Calculated properties

r2SCAN meta-GGA predicts that Ge_Ti substitutional defect in amorphous TiSi (mean of the per-site values) (remark: not checked against measurements; a learned potential made the glass; some hops differ from the host atom's; only 2 sites gave a value; sites were chosen for an easy hop of the host's atom) has a vacancy-hop activation energy relative to Ti self-diffusion (migration barrier difference minus binding energy) of -0.06 eV. HSE06 hybrid DFT gives nickel on the zirconium site in monoclinic zirconium oxide in P2$_{1}$/c (charge +1, spin 1/2, about C1 symmetry, nucleus: Zr with 7 O at 2.03 to 2.47 Å, 2.47 Å from the atom with the most spin) (remark: hardly checked against measurements for such a metal; a lower, rearranged state exists; the isotropic part lacks core polarization) a ⁹¹Zr anisotropic hyperfine coupling constant b (A∥ = a + 2b) of 0.35 MHz. LAK on r2SCAN geometries gives a Zn atom (bonded to 4 O; 3.00 Å from the defect) at interstitial H (charge -1; as H on metal; nearest metals In at 1.9 Å, In at 2.0 Å, Zn at 2.5 Å, Zn at 2.8 Å and In at 3.0 Å) in amorphous In-Zn oxide (In:Zn = 2:1) (remark: such values missed their lab check; a learned potential made the glass; usually not the lowest form at this charge) a C_Q(⁶⁷Zn) of 32.9 MHz. RPBE at r2SCAN's lattice gives substitutional oxygen next to substitutional oxygen in diamond (carbon) (charge -2, C2h symmetry, atom: the other of the defect's two O, with 2 C as neighbours) a highest single-atom vibrational wavenumber with all other atoms frozen of 948 cm⁻¹. r2SCAN on HSE06 geometries predicts that F on O's site next to Hf on Y's site in cubic Y2O3 in Ia-3 (charge -2, spin 1, on the Y site with 6 O at a mean 2.28 Å, about C1 symmetry, nucleus: Y with 6 O at 2.23 to 2.39 Å, 3.8 Å from the atom with the most spin) (remark: hardly checked against measurements for such a metal; the orbital term is left out, and may be large; the isotropic part lacks core polarization) has an isotropic hyperfine constant a of yttrium-89 of -10.0 MHz and an anisotropic ⁸⁹Y hyperfine parameter b (A∥ = a + 2b) of -1.54 MHz. r2SCAN meta-GGA predicts that an O atom (bonded to 3 In; 2.33 Å from the defect) at an O vacancy (charge +2; the missing O was bonded to 3 In and 1 Ga; nearest metals In at 2.4 Å, Ga at 2.5 Å, In at 2.5 Å, In at 2.6 Å and Ga at 3.3 Å) in amorphous In-Ga oxide (In:Ga = 2:1) (remark: such values missed their lab check; a learned potential made the glass; includes a lasting rearrangement of the glass) has a ¹⁷O C_Q of 6.73 MHz and a η$_{Q}$ of 0.22. r2SCAN+rVV10 gives the band of the bend of OH bonded to Si (mixed with the motion of the slab's own bonds; the 3rd highest in wavenumber of 3 such; one mode per cell) at the reacting site before the step O-H* + SiMe2(NMe2)2 → O-SiMe(NMe2)2* + CH4 on amorphous SiO2 with 4.1 OH per nm² (1.5 nm² cell) (remark: not checked against measurements; one small patch, and a learned potential made the glass; less sure, as it couples to atoms that were held) a surface-normal component of the infrared intensity per cell of 14 km/mol. B2GP-PLYP-D3(BJ)//ωB97X-D3(BJ) gives the gas-phase dissociation YCp2(SiH3) → YCp(SiH3) + Cp (remark: not checked against measurements) a BDE(0 K) of 4.91 eV. rev-vdW-DF2 predicts that the band of the Ge-H stretch of GeH bonded to three Ge (the higher in wavenumber of 2 such; 2 modes per cell) at the reacting site after the step Ge-H* + SiMe3(NMe2) → Ge-SiMe3* + HNMe2 on H/Ge(111) at 1 ML coverage (one H atop each surface Ge) (A$_{cell}$ = 1.2 nm²) (remark: the product may have lower forms) has an intensity-weighted band center in the harmonic approximation of 1973 cm⁻¹. RPBE//rev-vdW-DF2 gives AlCpCl2 adsorbed on Al/Ru-terminated RuAl(110) (remark: the same calculation in rev-vdW-DF2 missed its lab check on binding energies; an adsorbate's ring lies on the surface, and has nearly left its metal) an adsorption free energy in the harmonic approximation at 200 °C and 10 Pa of -0.07 eV, an adsorption free energy in the harmonic approximation at 300 °C and 10 Pa of 0.23 eV and an adsorption free energy in the harmonic approximation at 400 °C and 10 Pa of 0.53 eV. PBEsol on HSE06 geometries predicts that oxygen on the nitrogen site next to hafnium on the aluminum site in aluminium nitride (charge -1, spin 1/2, about Cs symmetry, nucleus: Al with 4 N at 1.86 to 1.90 Å, 3.32 Å from the atom with the most spin, mean of 2 alike) has an atomic spin population (Voronoi partitioning) of 0.007 electrons. r2SCAN+rVV10 predicts that perovskite SrTiO3 with 4 Ba for Sr in 8 formula units (one quasi-random cell, (111) film clamped to the lattice of SrRuO3, space group Cc) (remark: not checked against measurements; for one orientation of the dopants) has an O character of the VBM of 0.99, a Ti weight at the conduction band minimum (CBM) of 0.92 and an O weight at the conduction band minimum (CBM) of 0.06. HSE06 hybrid DFT gives an N dangling bond (backed by three Ga) with added H near the interface of HfO2 on GaN(0001) (1.3 Å into the GaN from interface 2, the N face, (000-1), of GaN against HfO2) (remark: one site in one model; a lower structure may be missing; not checked against measurements) a reaction energy ΔE of passivation by atom exchange with H$_{2}$ molecules, for a Fermi level in the middle of the GaN band gap (ΔE < 0 if exothermic) of -2.27 eV. HSE06 hybrid DFT gives As on Si's site next to Cl on C's site in 4H-SiC in P63mc (on the hexagonal site of C and the hexagonal site of Si, net spin 0 μB at charge +2 and 1 μB at charge +1, in a metastable form at charge +2) (remark: depends on the cell's size) a trap level E$_{t}$ − E$_{v}$ (+2/+1) of 2.23 eV and a trap depth E$_{c}$ − E$_{t}$ (+2/+1) of 0.91 eV. transition-state theory with Eckart tunneling on r2SCAN-D4//ωB97X-D3(BJ) gives the gas-phase abstraction by H from Al(CH$_{3}$CH(CH$_{3}$)O)(CH$_{3}$)$_{2}$, giving Al(CH$_{3}$C(CH$_{3}$)O)(CH$_{3}$)$_{2}$ + H$_{2}$ a log10 k$_{HPL}$ at 100 °C (k in cm³/molecule/s) of -10.3, a log10 k$_{HPL}$ at 200 °C (k in cm³/molecule/s) of -10.5, a log10 k$_{HPL}$ at 300 °C (k in cm³/molecule/s) of -10.6 and a log10 k$_{HPL}$ at 400 °C (k in cm³/molecule/s) of -10.6. a collision-limit estimate on PBE0-D3(BJ) gives the gas-phase reaction Re(CF3)(CO)5 → Re(CO)5 + CF3 (remark: not checked against measurements) a log10 of the upper-bound first-order rate constant (s⁻¹) in the high-pressure limit at 200 °C of -8.6, a log10 of the upper-bound first-order rate constant (s⁻¹) in the high-pressure limit at 300 °C of -3.7 and a log10 of the upper-bound first-order rate constant (s⁻¹) in the high-pressure limit at 400 °C of -0.3. PBE0-D3(BJ)//ωB97X-D3(BJ) gives the reactant complex of the gas-phase insertion Si(CH3)3(N(CH3)2) + SiHCl → CH3N(CH3)Si(CH3)2SiHClCH3 (S = 0) (remark: not checked against measurements) a relative enthalpy at 298 K (vs. separated reactants) of -126.1 kJ mol⁻¹. r2SCAN+rVV10 predicts that pyridine adsorbed on bare TaC(100) (coverage 0.78 per nm², intact) has a surface preparation energy (distortion to the adsorption geometry) of 0.16 eV, a deformation energy of the adsorbate of 0.02 eV, an adsorbate-surface interaction energy E$_{int}$ at the adsorbed geometry of -1.59 eV and a non-local dispersion part of the adsorption energy of -0.36 eV. DD-r2SCAN predicts that carbon on the aluminum site in sapphire (aluminium oxide) (spin magnetic moments of 1 and 0 μB in charge states +2 and +1, respectively) (remark: such values missed their lab check) has a FWHM at 0 K of the luminescence from electron capture by a centre of charge +2 of 0.82 eV. PBEsol on rescaled r2SCAN geometries predicts that the F-S pair (F off-centre on a vacant Ru site and S on Ru's site) in Ru in P63/mmc (96-site supercell, 4.09 Å apart, on lattice sites 4.27 Å apart, sharing no host neighbours, F beside 3 Ru) (remark: the same calculation in r2SCAN missed its lab check on indium's pairs in Cu and Ag; may include binding to the vacancy beside F; the interaction reaches far, so further shells and periodic images may matter) has an E$_{b}$ (positive if bound) of 0.038 eV. HSE06 hybrid DFT gives an O vacancy near the interface between monoclinic ZrO$_{2}$(001) and amorphous SiO$_{2}$, ZrO$_{2}$ on top (d = 0.8 Å from interface 2 into the monoclinic ZrO$_{2}$ layer, site with 2 Zr nearest neighbours) (remark: one site in one model; this method missed its lab check) a (+1/0) charge transition level above the a-SiO$_{2}$ VBM of 5.00 eV, a thermodynamic transition level (+1/0), energy below the conduction band minimum of amorphous SiO$_{2}$ of 2.47 eV, a CTL (0/-1) relative to the m-ZrO$_{2}$ VBM of 5.07 eV, a (0/-1) charge transition level below the CBM of monoclinic ZrO$_{2}$ of 0.14 eV, a (0/-1) charge transition level above the a-SiO$_{2}$ VBM of 5.69 eV and a thermodynamic transition level (0/-1), energy below the conduction band minimum of amorphous SiO$_{2}$ of 1.78 eV. HSE06 on r2SCAN geometries gives an In atom (bonded to 6 O; to 5 O without the defect; 3.12 Å from the defect) at interstitial H (charge +1; as a hydroxyl; nearest metals In at 2.8 Å, In at 2.9 Å, In at 2.9 Å, In at 3.0 Å and In at 3.0 Å) in amorphous 10:1:1 indium-gallium-zinc oxide (remark: such values missed their lab check, which had only other elements; a learned potential made the glass; includes a lasting rearrangement of the glass) a nuclear quadrupole interaction constant C_Q(¹¹⁵In) of -230 MHz. r2SCAN+rVV10//rev-vdW-DF2 gives the reaction AlH2(Me-amd)* → AlH2* + Me-amd* on Al-terminated Ni2Al3(10-11) (Me-amd: N,N'-dimethylacetamidinate) (remark: this method puts whole depositions too far uphill) a surface reaction energy ΔE, each adsorbate in its own cell of 0.11 eV. r2SCAN+rVV10 gives a freestanding Hf$_{0.5}$Zr$_{0.5}$O$_{2}$ membrane with (011) faces and 8 cation layers, derived from the polar oIII polymorph (Pca2_1) (polar axis c, Hf and Zr in alternate planes, with 1 × (O added as a peroxide) on each face per 37 Å² cell, faces named by its polarization as cut) (remark: not checked against measurements; the film left that phase as it relaxed, and what it became depends on the search) a cation-plane spacing d(7–8), numbered inwards from the face at the positive end of the polarisation of 1.149 Å.